Within r2SCAN-D4//ωB97X-D3(BJ), the gas-phase dissociative ionization e⁻ + AlCl(NMe2)2 → AlCl(NMe2)⁺ + NMe2 + 2 e⁻ (remark: not checked against measurements) is found to have a thermochemical threshold energy at 0 K of 10.81 eV.
Within r2SCAN-D4//ωB97X-D3(BJ), the gas-phase dissociative electron attachment e⁻ + InH(NMe2) → InH + NMe2⁻ (remark: not checked against measurements) is found to have a thermochemical threshold energy at 0 K of 0.69 eV.
Within ωB97M-V//ωB97X-D3(BJ), the process AlF3(g) + e⁻ → AlF2(g) + F⁺(g) + 2e⁻ (remark: not checked against measurements) is found to have a thermochemical threshold energy at 0 K of 24.07 eV.
the gas-phase ion-pair formation e⁻ + MoOCl(NEt2) → MoCl(NEt2)⁺ (rearranged) + O⁻ + e⁻ was studied in r2SCAN-D4//ωB97X-D3(BJ) (remark: not checked against measurements; a ground state's spin is unsure), where its thermochemical threshold energy at 0 K equals 11.65 eV.
the gas-phase dissociative ionization e⁻ + TaCl3(OMe) → TaCl3⁺ + OCH3 + 2 e⁻ was studied in PBE0-D3(BJ)//ωB97X-D3(BJ) (remark: not checked against measurements), where its thermochemical threshold energy at 0 K equals 11.94 eV.
the gas-phase dissociative ionization e⁻ + PCl2Br → PCl2 + Br⁺ + 2 e⁻ was studied in B2GP-PLYP-D3(BJ)//ωB97X-D3(BJ) (remark: not checked against measurements), where its thermochemical threshold energy at 0 K equals 14.23 eV.
Within ωB97M-V//ωB97X-D3(BJ), the gas-phase dissociative electron attachment e⁻ + n-C3F7OCH3 → CF3CF2CF2OCH2⁻ + H (parent molecule: heptafluoropropyl methyl ether) (remark: not checked against measurements) is found to have a thermochemical threshold energy at 0 K of 3.15 eV.
the process AuCl2(g) + e⁻ → AuCl(g) + Cl⁺(g) + 2e⁻ was studied in ωB97M-V//ωB97X-D3(BJ) (remark: not checked against measurements), where its thermochemical threshold energy at 0 K equals 15.34 eV.
the gas-phase dissociative electron attachment e⁻ + Si(O)MeCl → Si(O)Me⁻ + Cl was studied in CCSD(T)//ωB97X-D3(BJ) (remark: not checked against measurements), where its thermochemical threshold energy at 0 K equals 2.60 eV.
the gas-phase dissociative electron attachment e⁻ + GeMe(OH)3 → GeMe(OH)2 + OH⁻ was studied in CCSD(T)//ωB97X-D3(BJ) (remark: not checked against measurements), where its thermochemical threshold energy at 0 K equals 2.90 eV.
the process YCl3(C2H4)(g) + e⁻ → YCl2(C2H4)(g) + Cl⁺(g) + 2e⁻ was studied in ωB97M-V//ωB97X-D3(BJ) (remark: not checked against measurements), where its thermochemical threshold energy at 0 K equals 17.83 eV.
Within B2GP-PLYP-D3(BJ)//ωB97X-D3(BJ), the gas-phase DI channel e⁻ + MgF(NH2) → 2e⁻ + Mg(NH2)⁺ + F (remark: not checked against measurements) is found to have a thermochemical threshold energy at 0 K of 13.16 eV.